Calculated properties

rev-vdW-DF2 run on CH3O adsorbed on RhSi(011) (MnP type, b < a < c setting) with Si termination (remark: this method missed its lab check) finished: energy of formation from CH4(g), H2O(g) and H2(g) = -0.18 eV
rev-vdW-DF2 run on CH3C(C)C(C)(CH3)O adsorbed on Ru(0001) (remark: this method missed its lab check) finished: energy of formation from CH4(g), H2O(g) and H2(g) = 5.09 eV
RPBE//rev-vdW-DF2 run on Pt(CH3C(O)CHC(CH2)O)(ads) on Pt(111) (remark: the same calculation in rev-vdW-DF2 missed its lab check) finished: formation energy taking Pt(s), CH4(g), H2O(g) and H2(g) as the reference states = 7.92 eV
rev-vdW-DF2 run on MoCp(CO)3 adsorbed on Mo(110) (remark: this method missed its lab check) finished: formation energy taking Mo(s), CH4(g), H2O(g) and H2(g) as the reference states = 5.52 eV